{"formula": "Ni₂Co₃RuSi₄ (nickel cobalt ruthenium silicide)", "sg": "No. 42", "xc": "DFT-PBEsol", "energy of formation [eV per atom]": -0.50}